r²SCAN predicts that ordered ZnSe0.5S0.5 (space group P-4m2, No. 115) has a band gap pressure coefficient of 56.4 meV/GPa, a calculated volume deformation potential of the band gap aV of -4.04 eV, a calculated derivative of the smallest direct gap with respect to ln V of -4.04 eV and a K of 71.6 GPa.
r2SCAN+rVV10 predicts that uranium tin sulfide (USnS4) (space group C2/m, No. 12) has an average volume per atom of 26.0 Å3/atom.
r²SCAN gives La2Co2Zn2C (space group C2/m) a La 5d orbital occupancy per atom of 2.4, a centre of gravity of the occupied La 5d states with respect to the Fermi energy of -2.20 eV, a La 4f orbital occupancy per atom of 0.2, a centre of gravity of the occupied La 4f states with respect to the Fermi energy of -1.66 eV, a Co 3d orbital occupancy per atom of 7.9 and a centre of gravity of the occupied Co 3d states with respect to the Fermi energy of -1.93 eV.
r²SCAN predicts that magnesium iridium platinum silicide (Mg4IrPtSi2) (space group P-6m2, No. 187) has a nearest-neighbour bond length d(Ir–Si) of 2.44 Å, a nearest-neighbour bond length d(Pt–Si) of 2.44 Å, a NN Mg–Mg separation of 2.78 Å and a nearest-neighbour bond length d(Mg–Pt) of 2.84 Å.
HSE predicts that Ba6N3Br2Cl (space group C2/m) has a calculated smallest direct gap of 1.90 eV and a calculated energy gap including spin-orbit interaction of 1.89 eV.
r²SCAN gives intermetallic La3Zn4Al2 (space group C2/m, No. 12) an Al 3p orbital occupancy per atom of 2.7 and a centre of gravity of the occupied Al 3p states with respect to the Fermi energy of -1.75 eV.
r2SCAN+rVV10 predicts that Sb2AsS4Cl (space group C2/m, No. 12) has a S 3p orbital occupancy per atom of 4.5, an occupied S 3p band centre relative to the VBM of -2.93 eV, a Cl 3p orbital occupancy per atom of 5.5 and an occupied Cl 3p band centre relative to the VBM of -2.66 eV.
r²SCAN predicts that Ba3Ag4Au4 (space group Immm) has an ε2 at 3 eV excluding the intraband (Drude) term of 5.7 and an ε2 at 5 eV excluding the intraband (Drude) term of 5.0.